DFT results

formula & symmetry & case & theory & remark & result \\
\hline
amorphous InGaZnO₄ with a low mass density of 4.75 g cm⁻³ & - & O atom (bonded to 2 In and 1 Zn; 3.27 Å from the defect) at interstitial H (charge +1; as a hydroxyl; nearest metals Ga at 2.4 Å, In at 2.7 Å, Zn at 2.9 Å, In at 2.9 Å and Zn at 3.2 Å) & HSE06 on r2SCAN geometries & such values missed their lab check; a learned potential made the glass; the sign means little, as η is near 1 & nuclear quadrupole coupling constant C_Q of ¹⁷O -5.30 MHz \\
SiH₃(NiPr₂) adsorbed on amorphous Si₃N₄ with 4.3 NH₂ and 4.3 NH per nm² & - & 0.86 intact molecules per nm² & HSE06-D3//r2SCAN+rVV10 & not checked against measurements; one small patch, and a learned potential made the glass; the surface is metastable, as it has a lower form & adsorption energy, defined as E(adsorbate/surface) − E(surface) − E(free adsorbate) -0.81 eV \\
amorphous TiO₂ with 4.1 OH/nm² & - & reaction O-H* + Mo(MeCp)(CO)2(NO) → O-Mo(CO)2(NO)* + MeCpH (Mo(MeCp)(CO)2(NO) = dicarbonyl(methylcyclopentadienyl)(nitrosyl)molybdenum), 1.46 nm² periodic slab model & HSE06-D3(BJ)//r2SCAN+rVV10 & not checked against measurements; one patch of a glass that a learned potential made & reaction energy with the products still adsorbed, referenced to the separated reactants -0.59 eV; reaction energy to the fully separated products, referenced to the separated reactants 0.55 eV; product desorption energy 1.14 eV \\
gaseous BCl2(NCMe) & - & name: (acetonitrile)dichloroboron & ωB97M-V//ωB97X-D3(BJ) & not checked against measurements & adiabatic ionization potential 6.31 eV \\
substitutional N at the O site in a-InGaZnO with In:Ga:Zn = 2:3:1 & - & nearest neighbors of the original O atom: Ga (1.86 Å), Zn (2.05 Å), In (2.10 Å), In (2.30 Å) & DD-PBE0 & a learned potential made the glass; not checked against measurements, and a related check on crystals missed; a single hole may be bound too weakly; one site in one model & charge-state transition level (+/0) under the CBM 0.68 eV; charge-state transition level (0/-) under the CBM 1.75 eV; charge-state transition level (+/0) referenced to the VBM 2.86 eV; charge-state transition level (0/-) referenced to the VBM 1.79 eV \\
Pca2₁ HfO₂ with 6.25% Gd on cation sites, compensated by vacancies on 1.56% of O sites & - & single-domain (001) epitaxial film at +2% in-plane biaxial strain, single Hf₃₀Gd₂O₆₃ SQS, 1 ∥ long axis, 3 ∥ polarization defined relative to the fluorite phase & DFT (r2SCAN) & not checked against measurements & elastic tensor component C11 189 GPa; elastic tensor component C22 355 GPa; elastic tensor component C33 347 GPa; elastic tensor component C23 102 GPa; elastic tensor component C13 49 GPa; elastic tensor component C12 54 GPa \\
WCl5 adsorbed on Si(100)-(2×1), with one OH and one H on each dimer, and every OH on the same side of the row & - & coverage 0.85 per nm², intact & r2SCAN+rVV10 & - & length of the shortest adsorbate-to-surface W-O bond 2.12 angstrom; shortest hydrogen bond donated by surface O-H groups, H···Cl distance 2.33 angstrom; largest W-Cl bond length change, adsorbed minus free molecule 0.136 angstrom \\
amorphous In-Ga-Zn oxide (In:Ga:Zn = 2:1:2) & - & O atom (bonded to 2 In and 2 Zn; 3.07 Å from the defect) at an O vacancy (charge 0; the missing O was bonded to 2 In and 2 Zn; nearest metals Zn at 1.8 Å, In at 1.9 Å, Zn at 2.2 Å, In at 2.5 Å and In at 2.9 Å) & HSE06 on r2SCAN geometries & such values missed their lab check; a learned potential made the glass; it may ionize in a larger cell & nuclear quadrupole coupling constant C_Q of ¹⁷O 3.24 MHz \\
an isolated pair of neutral N and I atoms & - & lowest electronic state found, spin-unrestricted & scalar-relativistic r2SCAN & - & ⟨S²⟩ at 0.5 Å 2.00; ⟨S²⟩ at 0.6 Å 0.00; ⟨S²⟩ at 0.7 Å 0.00; ⟨S²⟩ at 0.8 Å 0.00; ⟨S²⟩ at 0.9 Å 2.01; ⟨S²⟩ at 1 Å 2.01 \\
amorphous SiO₂ with 4.1 OH/nm² & - & reaction OH* + HCOOH → O2CH* + H2O, 1.45 nm² periodic slab, gas held at 10 Pa & transition-state theory on r2SCAN+rVV10 & this method missed its lab check on sticking probabilities; a higher saddle may lie on the way; an unconfirmed saddle; one patch of a glass that a learned potential made; other bonds change too; the slab has a lower form; with estimated vibrations & log10(net TOF / s⁻¹) at 150 °C, without competing reactions -1.8; log10(net TOF / s⁻¹) at 250 °C, without competing reactions -1.7; log10(net TOF / s⁻¹) at 350 °C, without competing reactions -1.5; log10(net TOF / s⁻¹) at 450 °C, without competing reactions -1.5 \\
amorphous In-Ga-Zn oxide (In:Ga:Zn = 1:3:6) & - & O atom (bonded to 3 Zn; 3.23 Å from the defect) at interstitial H (charge -1; as H on metal; nearest metals Ga at 1.6 Å, Zn at 1.9 Å, Zn at 2.6 Å, Ga at 2.7 Å and Ga at 3.1 Å) & DFT (r2SCAN) & such values missed their lab check; a learned potential made the glass; usually not the lowest form at this charge & nuclear quadrupole coupling constant C_Q of ¹⁷O 4.75 MHz; asymmetry η_Q of the quadrupole coupling tensor 0.46 \\
WC & #187 & freestanding 0.99 nm (0001) film, atomic layers: 7, termination: W on both faces & DFT (r2SCAN) & - & N(E_F) 0.218 states/(eV atom) \\